r²SCAN run on Mn-Au compound MnAu4 (space group No. 87) finished: density = 16.42 g/cm³, energy above competing phases = -19 meV/atom, cohesive energy = 3.58 eV/atom, states at Fermi level = 0.29 per eV per atom; vs experiment: density = 16.7 g/cm³ (ordered tetragonal)
GGA-PBE run on yttrium hydride (Y2H3) (space group No. 166) finished: density = 4.27 g/cm³, energy above competing phases = 24 meV/atom, cohesive energy = 3.65 eV/atom, states at Fermi level = 0.37 per eV per atom
r²SCAN run on Mn-Ni-In-Sn compound Mn2Ni4InSn (space group No. 99) finished: density = 8.68 g/cm³, energy above competing phases = 113 meV/atom, cohesive energy = 3.98 eV/atom, states at Fermi level = 0.49 per eV per atom
r2SCAN+U run on vanadium oxide (VO) (space group No. 160) finished: density = 5.46 g/cm³, energy above competing phases = 63 meV/atom; vs experiment: VO (rock-salt, Fm-3m): density = 5.758 g/cm³ (287 K)
GGA-PBE run on Lu2Ti2BS3 (space group No. 164) finished: density = 6.96 g/cm³, energy above competing phases = 130 meV/atom, cohesive energy = 5.67 eV/atom, states at Fermi level = 0.42 per eV per atom
r2SCAN+rVV10 run on Sb2S3 (space group No. 11) finished: density = 4.51 g/cm³, energy above competing phases = 21 meV/atom, cohesive energy = 3.26 eV/atom; vs experiment: Sb2S3 (Pnma): cohesive energy = 3.12 eV per atom (heats of formation); Sb2S3 (black, Pnma): density = 4.6 g/cm³ (298 K)
r²SCAN run on strontium calcium arsenide (Sr2CaAs4) (space group No. 43) finished: density = 4.44 g/cm³, energy above competing phases = 15 meV/atom, cohesive energy = 3.58 eV/atom
r2SCAN+rVV10 run on vanadium fluoride (V2F5) (space group No. 15) finished: density = 3.84 g/cm³, energy above competing phases = 42 meV/atom, cohesive energy = 5.20 eV/atom